chalcopyrite AgGaS$_2$ (#122), silver-site chromium, 1/8 substitution | N12 | net spin moment of the cell: 4.926 μB | largest spin moment on one atom: 3.937 μB
Ba$_2$Cu$_3$O$_5$ (#71), (010) slab, film thickness 3.9 Å | HISS | calculated band gap: 0.00 eV
ordered Ba$_{0.5}$Ca$_{0.5}$Te$_2$ (#125), calcium-site strontium, 1/8 substitution | GGA-PBEsol | substitution energy: -0.18 eV
Ac (Fm-3m) | LAK | calculated band gap: 0.00 eV
In$_2$Ga$_2$P$_3$As (#8), indium-site cadmium (next to 4 P), 1/8 substitution | EV93 | calculated widest gap near the Fermi level: 0.902 eV | calculated gap between filled and empty levels: 0.000 eV
Sc$_6$Pb$_2$S (#164) | GGA-PBEsol | density of states within about 0.4 eV of the Fermi level: 1.141 states/eV per atom
Ca$_2$Au$_3$InAl$_4$ (#115) | rVV10 | density of states within about 0.4 eV of the Fermi level: 0.405 states/eV per atom
Ti10CuSb5 (C2), neutral Ti vacancy (15-fold site), 32-atom cell | DFT-LDA | density of states within about 0.4 eV of the Fermi level: 1.054 states/eV per atom
YOCl (R-3m), S substituting for O, 1 in 8 | HSE06+D3 | lattice constant a: 3.870 Å | lattice constant c: 28.37 Å | mean distance from the doped site to its 4 nearest neighbours: 2.500 Å | change in volume per atom: 5.048 %
Mg$_2$GaSbN$_4$ (#31), magnesium-site sodium, 1/8 substitution | DFT-LDA | net spin moment of the cell: 0.995 μB | largest spin moment on one atom: 0.271 μB
Ni$_3$Al$_2$ (#43) | HSE12s | density of states within about 0.4 eV of the Fermi level: 0.358 states/eV per atom
W$_2$Mo$_3$S$_9$Se (#8), free-standing 2D crystal, 1 layer thick | TASK (remark: doubtful) | ionization potential: 5.77 eV